## calcium lanthanum bismuth oxide Ca2LaBiO6 (R-3)
AM05 results
remark: without LO-TO splitting
maximum zone-center phonon frequency (no LO-TO splitting): 580 cm⁻¹

## Sr2PdGa3 intermetallic (Pmm2)
SCAN results
electronic DOS in a window of about ±0.2 eV centered on the Fermi energy: 0.582 states/eV per atom